{"formula": "ZrO5S", "sg": "I-4m2, no. 119", "xc": "DFT (PBEsol)", "largest coupling of a shear thickness vibration [%]": 6.6, "largest transverse coefficient e31,f of a clamped film [C/m²]": 2.17, "largest harvesting figure e31,f²/ε [GPa]": 10.6}
{"formula": "Cd2GeS4", "sg": "I-42m, no. 121", "xc": "DFT (PBEsol)", "largest coupling of a shear thickness vibration [%]": 3.7, "largest transverse coefficient e31,f of a clamped film [C/m²]": 0.32, "largest harvesting figure e31,f²/ε [GPa]": 1.3}
{"formula": "CsSbP2S6", "sg": "P21, no. 4", "xc": "r2SCAN meta-GGA", "largest coupling of a shear thickness vibration [%]": 3.9, "largest transverse coefficient e31,f of a clamped film [C/m²]": 0.29, "largest harvesting figure e31,f²/ε [GPa]": 1.1}
{"formula": "rhombohedral PbCsF3", "xc": "r2SCAN meta-GGA", "largest coupling of a shear thickness vibration [%]": 28.9}
{"formula": "SnSrLi2S4", "sg": "I-42m, no. 121", "xc": "DFT (PBEsol)", "largest coupling of a shear thickness vibration [%]": 7.3, "largest transverse coefficient e31,f of a clamped film [C/m²]": 0.65, "largest harvesting figure e31,f²/ε [GPa]": 4.1}
{"formula": "Na5PS4Br2", "sg": "Amm2", "xc": "r2SCAN+rVV10", "largest coupling of a shear thickness vibration [%]": 72.9}
{"formula": "K2Dy3O(BO3)3", "sg": "Cm", "xc": "DFT (PBEsol)", "largest coupling of a shear thickness vibration [%]": 28.8, "largest transverse coefficient e31,f of a clamped film [C/m²]": 2.60, "largest harvesting figure e31,f²/ε [GPa]": 30.9}
{"formula": "K3SbS4", "sg": "R3c, no. 161", "xc": "r2SCAN meta-GGA", "largest coupling of a shear thickness vibration [%]": 15.0}